Computed values

According to the study of adsorption in HSE06+D4 (starting from r2SCAN's structures), a C3Hf2Mo(10-12) slab (P-3m1) has an energy of adsorption of oxygen from D4-corrected HSE06 of -0.24 eV.
At the the study of adsorption in HSE06+D4 (starting from r2SCAN+rVV10's structures) level, an AgAs2In3Te2(100) slab (P-4m2) (remark: on one of two sides that nearly tie) shows an energy of adsorption of oxygen from D4-corrected HSE06 of 1.37 eV, an energy of adsorption of sulfur from D4-corrected HSE06 of 0.04 eV and an E_ads(O) − E_ads(S) (HSE06+D4) of 1.337 eV.
At the the study of adsorption in HSE06+D4 (starting from r2SCAN's structures) level, a BeMgP4Si2(100) slab (I-4) shows an energy of adsorption of oxygen from D4-corrected HSE06 of -2.18 eV, an energy of adsorption of sulfur from D4-corrected HSE06 of -2.23 eV and an E_ads(O) − E_ads(S) (HSE06+D4) of 0.053 eV.
At the the study of adsorption in HSE06+D4 (starting from r2SCAN's structures) level, the (100) surface of rock-salt ScN (Fm-3m) shows an energy of adsorption of oxygen from D4-corrected HSE06 of 1.17 eV.
According to the study of adsorption in HSE06+D4 (starting from r2SCAN's structures), a Ge2Zr3(211) slab (P4/mbm) has an energy of adsorption of oxygen from D4-corrected HSE06 of -3.29 eV.
At the the study of adsorption in HSE06+D4 (starting from r2SCAN's structures) level, a BeTe4Zn3(100) slab (P-43m) shows an energy of adsorption of oxygen from D4-corrected HSE06 of 0.91 eV, an energy of adsorption of sulfur from D4-corrected HSE06 of 0.31 eV and an E_ads(O) − E_ads(S) (HSE06+D4) of 0.593 eV.
According to the study of adsorption in HSE06+D4 (starting from r2SCAN+rVV10's structures), a MgS2Zn(010) slab (Pna2_1) has an energy of adsorption of oxygen from D4-corrected HSE06 of 1.81 eV, an energy of adsorption of sulfur from D4-corrected HSE06 of 0.60 eV and an E_ads(O) − E_ads(S) (HSE06+D4) of 1.211 eV.
According to the study of adsorption in HSE06+D4 (starting from r2SCAN+rVV10's structures), a Ga2STe2(110) slab (Imm2) has an energy of adsorption of oxygen from D4-corrected HSE06 of 1.51 eV, an energy of adsorption of sulfur from D4-corrected HSE06 of 0.05 eV and an E_ads(O) − E_ads(S) (HSE06+D4) of 1.456 eV.